We ran PET-OMat-S (machine-learned potential) on Ce3Pt4Ge2Si2 in Immm (pressurized to 6 GPa) and found that its average volume per atom is 18.9 A^3/atom. When lithium aluminum disulfide in I-42d is calculated with vdW-DF3-opt1, the average volume per atom is 19.5 A^3/atom. When TiCoGe in P-62m (pressurized to 10 GPa) is calculated with r2SCAN, the average volume per atom is 12.9 A^3/atom. We ran r²SCAN+SOC on Ta8Si in I4/mmm and found that its average volume per atom is 17.5 A^3/atom. When Ag4In3Sn3 in P3m1 is calculated with r2SCAN, the average volume per atom is 23.9 A^3/atom. When magnesium indium selenide in I-4 is calculated with MACE-MPA-0+D3(BJ) (machine-learned potential), the average volume per atom is 28.0 A^3/atom. When Bi5As4Te in Immm is calculated with r2SCAN, the average volume per atom is 28.4 A^3/atom. When Ta3Cr5 in Cmmm is calculated with OFR2, the average volume per atom is 13.6 A^3/atom. When Rb2K2ZnP2 in R-3m is calculated with PBEsol, the average volume per atom is 35.2 A^3/atom. When Ge4Si7C in P3m1 is calculated with GFN1-xTB (tight binding), the average volume per atom is 20.9 A^3/atom. We ran r2SCAN on Cs2UI6 in P-3m1 and found that its average volume per atom is 48.0 A^3/atom. We ran EAM (force field) on PtAg in R-3m (pressurized to 7.5 GPa) and found that its average volume per atom is 15.0 A^3/atom. We ran r²SCAN+D3(BJ) on BaBiTe2F in C2/m and found that its average volume per atom is 31.8 A^3/atom. We ran CHGNet 0.3.0 (machine-learned potential) on RbCrSe2O8 in P-3 and found that its average volume per atom is 16.1 A^3/atom. We ran EAM (force field) on Mg2PtAl in P63/mmc and found that its average volume per atom is 20.1 A^3/atom. When C6N6O3 in P21 (pressurized to 6 GPa) is calculated with HSE06+D3 (remark: doubtful: it relaxed to a cell whose proportions differ from the given one's by over 8%), the average volume per atom is 10.4 A^3/atom.